{"formula": "PbCdOCl2", "sg": "P21/m", "xc": "r²SCAN", "net magnetization [μB/atom]": 0.0}
{"formula": "(C2H6O)(Cl2)", "sg": "P2/c", "xc": "r2SCAN+D4", "net magnetization [μB/atom]": 0.0}